First-principles data

Within r2SCAN with HSE06's shift, a-Hf26.3Al9.9Si1.9O43.3N18.6 (remark: a learned potential made the glass) is found to have a theoretical optical band gap Eg from the Tauc plot of 4.078 eV and a refractive index at a wavelength of 633 nm of 2.177. amorphous Nb53Si24Ti23 oxide was studied in r2SCAN with HSE06's shift (remark: a learned potential made the glass), where its theoretical optical band gap Eg from the Tauc plot equals 4.302 eV and its refractive index at a wavelength of 633 nm equals 2.050. amorphous Ti65Pb19Nb16 oxide was studied in r2SCAN with HSE06's shift (remark: a learned potential made the glass), where its theoretical optical band gap Eg from the Tauc plot equals 3.742 eV and its refractive index at a wavelength of 633 nm equals 2.389. glassy Si–B–O–N (35.8 at.% Si, 4.4 at.% B, 22.7 at.% O and 37 at.% N) was studied in r2SCAN with HSE06's shift (remark: a learned potential made the glass), where its theoretical optical band gap Eg from the Tauc plot equals 4.878 eV and its refractive index at a wavelength of 633 nm equals 1.836. a-Te-Ge-Sn (30 at.% Ge and 9 at.% Sn, balance Te) was studied in r2SCAN with HSE06's shift (remark: a learned potential made the glass; this method failed a lab check: Tauc gap, between like materials), where its theoretical optical band gap Eg from the Tauc plot equals 0.272 eV. amorphous Al50Si25Y25 oxide was studied in r2SCAN with HSE06's shift (remark: a learned potential made the glass), where its theoretical optical band gap Eg from the Tauc plot equals 6.111 eV and its refractive index at a wavelength of 633 nm equals 1.696. amorphous Hf57Ti23Y20 oxide was studied in r2SCAN with HSE06's shift (remark: a learned potential made the glass), where its theoretical optical band gap Eg from the Tauc plot equals 4.378 eV and its refractive index at a wavelength of 633 nm equals 2.141. amorphous Ge41S59 was studied in r2SCAN with HSE06's shift (remark: a learned potential made the glass; this method failed a lab check: Tauc gap, between like materials), where its theoretical optical band gap Eg from the Tauc plot equals 1.755 eV. Within r2SCAN with HSE06's shift, amorphous Y69Si18La13 oxynitride with 25% N (remark: a learned potential made the glass) is found to have a theoretical optical band gap Eg from the Tauc plot of 3.770 eV and a refractive index at a wavelength of 633 nm of 2.102. Within r2SCAN with HSE06's shift, a-Te-Sb-Ge (37 at.% Sb and 6 at.% Ge, balance Te) (remark: a learned potential made the glass; this method failed a lab check: Tauc gap, between like materials) is found to have a theoretical optical band gap Eg from the Tauc plot of 0.638 eV. Within r2SCAN with HSE06's shift, a-(Zr0.79Si0.21)O2 (remark: a learned potential made the glass) is found to have a theoretical optical band gap Eg from the Tauc plot of 5.328 eV and a refractive index at a wavelength of 633 nm of 2.062. Within r2SCAN with HSE06's shift, a-Sb-Se-Ge-Te (26 at.% Se, 24 at.% Ge and 7 at.% Te, balance Sb) (remark: a learned potential made the glass; this method failed a lab check: Tauc gap, between like materials) is found to have a theoretical optical band gap Eg from the Tauc plot of 0.468 eV. Within r2SCAN with HSE06's shift, a-Al-Zr-P-Sr-O (cation ratio Al:Zr:P:Sr = 52:21:15:12) (remark: a learned potential made the glass) is found to have a theoretical optical band gap Eg from the Tauc plot of 5.730 eV and a refractive index at a wavelength of 633 nm of 1.745. amorphous Si42B29Ge18Al11 oxide was studied in r2SCAN with HSE06's shift (remark: a learned potential made the glass), where its theoretical optical band gap Eg from the Tauc plot equals 6.283 eV and its refractive index at a wavelength of 633 nm equals 1.513. Within r2SCAN with HSE06's shift, a-Mg-Si-O (cation ratio Mg:Si = 50:50) (remark: a learned potential made the glass) is found to have a theoretical optical band gap Eg from the Tauc plot of 5.839 eV and a refractive index at a wavelength of 633 nm of 1.576. a-Sn-Al-In-O (cation ratio Sn:Al:In = 66:28:6) was studied in r2SCAN with HSE06's shift (remark: a learned potential made the glass), where its theoretical optical band gap Eg from the Tauc plot equals 2.737 eV and its refractive index at a wavelength of 633 nm equals 1.961. a-Ta-Zr-O (cation ratio Ta:Zr = 67:33) was studied in r2SCAN with HSE06's shift (remark: a learned potential made the glass), where its theoretical optical band gap Eg from the Tauc plot equals 4.813 eV and its refractive index at a wavelength of 633 nm equals 2.148. amorphous Hf74Zr21Ti5 oxide was studied in r2SCAN with HSE06's shift (remark: a learned potential made the glass), where its theoretical optical band gap Eg from the Tauc plot equals 4.592 eV and its refractive index at a wavelength of 633 nm equals 2.138. Within r2SCAN with HSE06's shift, amorphous Hf63Ta19Y12Si6 oxide (remark: a learned potential made the glass) is found to have a theoretical optical band gap Eg from the Tauc plot of 5.193 eV and a refractive index at a wavelength of 633 nm of 2.064. a-Hf-Y-O (cation ratio Hf:Y = 94:6) was studied in r2SCAN with HSE06's shift (remark: a learned potential made the glass), where its theoretical optical band gap Eg from the Tauc plot equals 5.510 eV and its refractive index at a wavelength of 633 nm equals 2.078. a-Ta-La-Zr-Hf-O (cation ratio Ta:La:Zr:Hf = 39:26:22:13) was studied in r2SCAN with HSE06's shift (remark: a learned potential made the glass), where its theoretical optical band gap Eg from the Tauc plot equals 5.072 eV and its refractive index at a wavelength of 633 nm equals 2.090. a-Hf-Al-O (cation ratio Hf:Al = 93:7) was studied in r2SCAN with HSE06's shift (remark: a learned potential made the glass), where its theoretical optical band gap Eg from the Tauc plot equals 5.444 eV and its refractive index at a wavelength of 633 nm equals 2.082. Within r2SCAN with HSE06's shift, amorphous Y33Ti28Si20Ta19 oxide (remark: a learned potential made the glass) is found to have a theoretical optical band gap Eg from the Tauc plot of 4.502 eV and a refractive index at a wavelength of 633 nm of 1.998. a-(Hf0.52Si0.48)O2 was studied in r2SCAN with HSE06's shift (remark: a learned potential made the glass), where its theoretical optical band gap Eg from the Tauc plot equals 5.894 eV and its refractive index at a wavelength of 633 nm equals 1.769.